Formula & Symmetry & System & Functional & Remark & Result & experiment \\
\hline
orthorhombic Ti$_3$Mo$_3$Ga$_4$ & Amm2, orthorhombic & - & PET-OMAD-S (machine-learned potential) & - & formation enthalpy -0.3 eV/atom & - \\
trigonal Te & P3221 & (0001) surface, 11.9 Å film & r2SCAN meta-GGA & - & IP 5.3 eV & Te (P3121): ionisation energy = 4.9 eV (photoemission threshold) \\
delta-Ni$_2$Al$_3$ & - & - & EAM (force field) & - & average volume per atom 16 Å3/atom & - \\
tetragonal NaMgAs & P4/nmm, tetragonal & (100) surface, film thickness 10.9 Å & rev-vdW-DF2 & doubtful: it includes the strain energy of another functional's geometry & specific surface energy 0.7 J/m^2 & - \\
trigonal ordered Ge$_{0.375}$Si$_{0.625}$ & P3m1, trigonal & neutral germanium vacancy (site 1 of 3), 32-atom simulation cell & DFT (PBE) & doubtful & net spin magnetic moment per cell 0.111 μ_B; maximum spin magnetic moment on a single atom 0.030 μ_B & - \\
hexagonal close-packed ruthenium & - & (0001) surface, film thickness 10.7 Å & RPBE & - & specific surface energy 2.4 J/m^2 & - \\
tungsten disilicide (WSi$_2$) & - & (0001) surface slab, around 9 angstroms thick, outermost tungsten swapped out for molybdenum & DFT (PBE) & - & electron work function 4.2 eV & - \\
InScAl2O6 & R3 & - & DFT (PBEsol) & - & formation enthalpy -2.9 eV/atom & - \\
2H-tantalum disulfide & - & neutral interstitial hydrogen atom, 24-atom simulation cell & MS2 & - & DOS within ~0.4 eV of E$_F$ 0.503 states/eV per atom & - \\
tetragonal ordered Sc$_{0.8}$Al$_{0.2}$N & I4/mmm, tetragonal & - & SevenNet-0 (machine-learned potential) & - & formation enthalpy -1.8 eV/atom & - \\
Al2GaInS6 & R3 & - & DFT (PBEsol) & - & bulk modulus B 94 GPa & - \\
rhombohedral Li$_3$Fe$_3$TeO$_8$ & R$\bar{3}$m, rhombohedral & phosphorus-for-oxygen substitution (6-fold site), 12.5% P-doped & DFT (PBEsol) & - & unit-cell edge length a 6.035 Å; unit cell dimension c 15.78 Å; average distance from the dopant site to its 6 nearest neighbors 2.324 Å; volume change per atom 7.359 % & - \\
tetragonal Rh$_2$CoNiTi$_4$ & P4/mmm, tetragonal & - & PET-OMat-S (machine-learned potential) & - & bulk modulus B 168 GPa & - \\
trigonal magnesium germanium nitride (MgGeN$_2$) & P3m1, trigonal & - & DFT (PBEsol) & without LO-TO splitting & ω$_{max}$(Γ) 832 cm-1 & - \\
BaCeO3 & Pnma & (001) surface, 9.3 Å film & DFT (PBEsol) & - & conduction band minimum below the vacuum level 3.1 eV & - \\
monoclinic HfSn$_2$SSe$_5$ & Cm, monoclinic & 2D sheet, 2 ML & rev-vdW-DF2 & - & IP 6.1 eV & - \\